According to GGA-PBE, NiEuSi3 (I4mm) has a K0 of 101 GPa.

According to r2SCAN+rVV10, SnHgSr (P63/mmc) has a K0 of 42 GPa.

At the r²SCAN level, AgSrSi (P-6m2) shows a K0 of 54 GPa.

According to GGA-PBE, Ni7Cu2Al5 (R-3m) has a K0 of 162 GPa.

At the r²SCAN level, Gd2C (Fd-3m) shows a K0 of 58 GPa.

According to GGA-PBE, VTi2Si4Sb2 (Cmcm) has a K0 of 122 GPa.

According to r²SCAN, YHf4Ga4As (Pmmn) has a K0 of 117 GPa.

According to r2SCAN+rVV10, Nd2TiNb2O10 (P21/c) has a K0 of 191 GPa.